When ZrW2TaC4 (space group C2/m) is calculated with DFT-PBEsol, the volume is 10.9 Å³ per atom. We ran DFT-r2SCAN on Ba2CePuO6 (space group Fm-3m) and found that its volume is 17.2 Å³ per atom. We ran DFT-HSE06 on trigonal Rb3Cs3Cd6AsP5 (space group P31m) and found that its volume is 32.1 Å³ per atom. We ran DFT-r2SCAN on monoclinic nickel cobalt ruthenium silicide (Ni2Co3RuSi4) (space group C2/m) and found that its volume is 11.9 Å³ per atom.